Computed values

Q: What does r2SCAN+rVV10 give for a free-standing (010) film of 6 cation layers cut from monoclinic (P21/c) HfO2 (with 2 NH3 taken up on each face per 26 Å² cell) (remark: not checked against measurements; sensitive to the arrangement of H; the k-mesh can miss a band edge)?
A: The two-surface average ionization energy (IE) is 4.58 eV, the depth of the conduction band minimum below the vacuum level, averaged over both faces is 0.60 eV and the theoretical energy gap (counting any surface states) is 3.98 eV.

Q: What does r2SCAN+rVV10 give for a free-standing Hf0.5Zr0.5O2 slab (parent phase: non-polar orthorhombic Pbcn, orientation: (010), cation layers: 6) (Miller indices referred to a 4.9 × 5.7 × 5.2 Å cell, alternating Hf and Zr planes, 2 H2O adsorbed per 26 Å² cell on each surface) (remark: not checked against measurements; it may have no barrier to the lower form; sensitive to the arrangement of H; only metastable; the k-mesh can miss a band edge)?
A: The ionization energy of the surface with the higher vacuum level is 6.66 eV, the ionization potential (IP) at the face with the lower vacuum level is 6.08 eV, the electron affinity E_ea of the termination with the higher vacuum energy is 1.83 eV, the χ (surface with lower E_vac) is 1.24 eV and the theoretical energy gap (counting any surface states) is 4.84 eV.

Q: What does HSE06 on r2SCAN+rVV10 geometries give for an unsupported 6-cation-layer ZrO2 (001) slab cleaved from the monoclinic P21/c phase (adsorbate density 4 H2O/27 Å² on each face) (remark: not checked against measurements; some molecules are loosely bound and turn easily; sensitive to the arrangement of H; the k-mesh can miss a band edge)?
A: The two-surface average ionization energy (IE) is 7.63 eV, the depth of the conduction band minimum below the vacuum level, averaged over both faces is 2.30 eV and the theoretical energy gap (counting any surface states) is 5.33 eV.